DFT results

formula  symmetry  functional  remark  result
monolayer MoTeSe stacked on monolayer WSe2  -  r2SCAN+rVV10  -  binding energy 17.5 meV/Å²; spacing 3.52 Å; interface dipole 0.0604 eV
GaSb/HgxMg1−xSe (x = 0.4375), strained to ZnTe (110)  -  HSE06 with spin–orbit coupling  this method failed a lab check: barrier for electrons  electron barrier from the first layer into the second -0.666 eV
film of cubic ScAl3(100) on cubic GaSb(100)  -  r2SCAN+rVV10  -  shortest distance across 2.59 Å; interface dipole -0.411 eV
film of tetragonal PtS(101) on orthorhombic Y3GaO6(110)  -  r2SCAN+rVV10  -  work of separation 1.04 J/m²; shortest distance across 2.12 Å; interface dipole 1.74 eV
rhombohedral MnTiO3(0001) with a bcc Mo(111) overlayer  -  r2SCAN+rVV10 with HSE06 band edges  this method failed a lab check: a barrier's change between two metals on one substrate  electron barrier 0.990 eV; hole barrier 2.37 eV
film of hexagonal Ti2InN(0001) on hexagonal SrIn2P2(0001), lattice match 2  -  r2SCAN+rVV10  -  shortest distance across 2.60 Å; interface dipole 0.584 eV
In0.4375Al0.3125Ga0.25P/GaAs on GaAs(001)  -  HSE06 with spin–orbit coupling  -  electron barrier from the first layer into the second -0.191 eV; hole barrier from the first layer into the second -0.651 eV; calculated first layer's gap 2.15 eV; calculated second layer's gap 1.30 eV
film of hexagonal TaSi2(10-10) on orthorhombic YF3(111)  -  r2SCAN+rVV10  -  shortest distance across 2.10 Å; interface dipole 0.227 eV
film of cubic YB6(110) on tetragonal InGaAs2(001) [zincblende (100)], lattice match 4  -  r2SCAN+rVV10  this method failed a lab check: work of separation  work of separation 1.54 J/m²
film of cubic Fe(100) on tetragonal BaNb4O6(001)  -  r2SCAN+rVV10  -  work of separation 2.73 J/m²; shortest distance across 1.96 Å; contact potential 0.605 eV
hexagonal BaNiO3(10-10) grown on hexagonal MoSe2(0001)  -  r2SCAN+rVV10 with HSE06 band edges  -  valence offset (film less substrate) -0.550 eV; conduction offset (film less substrate) 1.25 eV
P-3m1 Ba3MgNb2O9(0001) on Pm-3m KMnF3(111)  -  r2SCAN+rVV10 with HSE06 band edges  -  valence offset (film less substrate) -0.0276 eV; conduction offset (film less substrate) -0.846 eV
film of tetragonal NbTe4(100) on monoclinic HfO2(11-1)  -  r2SCAN+rVV10  this method failed a lab check: work of separation  work of separation 0.444 J/m²
Bi/BAs(001) interface  -  r2SCAN with HSE06 band edges  this method failed a lab check: a barrier's change between two contacts on one III–V crystal; this method failed a lab check: a barrier's change between two nitrides or other such compounds on Si or Ge  electron barrier 1.31 eV; hole barrier 0.453 eV
β-Ga2O3/β-AlIn0.5Ga0.5O3 on β-Al0.25Ga1.75O3(010)  -  a dielectric-dependent hybrid with spin–orbit coupling  this method failed a lab check: barrier for holes  hole barrier from the first layer into the second 0.0271 eV
Mo3Ge/Ge(111) interface  -  r2SCAN  -  interface energy 1.39 J/m²
rhombohedral CaCN2(01-12) grown on SiO2(001) (P4_12_12)  -  r2SCAN+rVV10 with HSE06 band edges  -  valence offset (film less substrate) 2.41 eV; conduction offset (film less substrate) -0.290 eV
BiSnLa  P4/nmm, No. 129  r2SCAN  -  net magnetic moment 0.00 μB per atom
P-4m2 AlInAs2(100) [zincblende (110)] on Ibam Ba2ZnAs2(010), fit 3  -  r2SCAN+rVV10 with HSE06 band edges  -  valence offset (film less substrate) -0.0652 eV; conduction offset (film less substrate) 0.216 eV
film of hexagonal PtSn(10-10) on cubic ZrOS(110)  -  r2SCAN+rVV10  -  shortest distance across 2.23 Å; interface dipole 0.0513 eV
film of fcc Al(110) on monoclinic Pb2O3(100)  -  r2SCAN+rVV10  -  shortest distance across 1.75 Å; interface dipole -0.0419 eV
film of rock-salt LiH(100) on cubic Si(100)  -  r2SCAN+rVV10  -  shortest distance across 1.53 Å; interface dipole -1.72 eV
P4/mmm TiAl(001) on Fm-3m CaF2(111)  -  r2SCAN+rVV10  this method failed a lab check: work of separation  work of separation 0.914 J/m²
monoclinic BaTi2O5(001) with a fcc Ag(111) overlayer  -  r2SCAN+rVV10 with HSE06 band edges  this method failed a lab check: a barrier's change between two metals on one substrate  electron barrier 0.932 eV; hole barrier 2.64 eV
cubic CeO2(110) with a tetragonal CoPt(100) overlayer  -  r2SCAN+rVV10 with HSE06 band edges  this method failed a lab check: a barrier's change between two metals on one substrate  electron barrier 0.765 eV; hole barrier 2.71 eV
trigonal SrMg2Sb2(0001) grown on rhombohedral Sb2Te2Se(0001)  -  r2SCAN+rVV10 with HSE06 band edges  -  valence offset (film less substrate) 0.389 eV; conduction offset (film less substrate) 1.48 eV
P42/nmc ZrO2(100) on F-43m CdS(110)  -  r2SCAN+rVV10 with HSE06 band edges  -  valence offset (film less substrate) -1.69 eV; conduction offset (film less substrate) 1.89 eV
P63/mmc TaS2(0001) on C2/c SrSiO3(10-1)  -  r2SCAN+rVV10  this method failed a lab check: work of separation  work of separation 0.330 J/m²
Yb on CdS(10-10)  -  r2SCAN with HSE06 band edges  this method failed a lab check: a barrier's change between two contacts on one III–V crystal; this method failed a lab check: a barrier's change between two nitrides or other such compounds on Si or Ge  electron barrier -0.243 eV; hole barrier 2.41 eV
P-4m2 InGaP2(100) [zincblende (110)] on Fd-3m ZnGa2O4(110), fit 2  -  r2SCAN+rVV10 with HSE06 band edges  -  valence offset (film less substrate) 2.57 eV; conduction offset (film less substrate) -0.0689 eV
film of bcc Mo(110) on cubic SrO(100), lattice match 2  -  r2SCAN+rVV10  this method failed a lab check: work of separation  work of separation 1.08 J/m²
film of 1T-PdTe2(0001) on rhombohedral RbPrSe2(10-14)  -  r2SCAN+rVV10  this method failed a lab check: work of separation  work of separation 0.369 J/m²